HSE predicts that the Se-Au pair (Se(Si)–Au(Si)) in diamond cubic Si (charge 0, spin 1/2, about Cs symmetry, nucleus: Se with 3 Si at 2.42 Å and 1 Au at 2.76 Å, part of the defect, 2.76 Å from the atom with the most spin) (remark: sensitive to the k-mesh; rough, as it's sensitive to the k-mesh; the isotropic part lacks core polarization; in a test radical the isotropic part was over 25% off the all-electron value) has an isotropic ⁷⁷Se hyperfine coupling a of -13.5 MHz and an axial ⁷⁷Se hyperfine coupling b (A∥ = a + 2b) of 1.88 MHz.